{"compound": "monoclinic HfZr2MoC4", "space_group": "Cm", "method": "MACE-MPA-0 (machine-learned potential)", "maximum phonon frequency at Γ (simulation cell) [cm^-1]": 587.9}
{"compound": "monoclinic ZrSnGeSiO8", "space_group": "Pm", "system": "1 + 1 superlattice", "method": "rigid-ion Morse (force field)", "maximum phonon frequency at Γ (simulation cell) [cm^-1]": 950.5}
{"compound": "orthorhombic AlGaSb2", "space_group": "C222", "method": "PET-OMat-S (machine-learned potential)", "maximum phonon frequency at Γ (simulation cell) [cm^-1]": 240.6}
{"compound": "orthorhombic ZrTi2VGe4", "space_group": "Pmmm", "method": "PET-OMAD-S (machine-learned potential)", "maximum phonon frequency at Γ (simulation cell) [cm^-1]": 317.5}
{"compound": "monoclinic CsLaHfZrO6", "space_group": "Cm", "system": "1 + 1 superlattice", "method": "MACE-MPA-0+D3(BJ) (machine-learned potential)", "maximum phonon frequency at Γ (simulation cell) [cm^-1]": 742.9}
{"compound": "orthorhombic HfTiN", "space_group": "Cmmm", "system": "1 + 1 superlattice", "method": "SevenNet-l3i5 (machine-learned potential)", "maximum phonon frequency at Γ (simulation cell) [cm^-1]": 497.2}
{"compound": "Hf4CN", "space_group": "Cmmm", "system": "1 + 1 superlattice", "method": "MACE-MPA-0 (machine-learned potential)", "maximum phonon frequency at Γ (simulation cell) [cm^-1]": 482.6}
{"compound": "hexagonal WMoS4", "space_group": "P-6m2", "method": "PBE+D3(BJ)", "maximum phonon frequency at Γ (simulation cell) [cm^-1]": 467.1}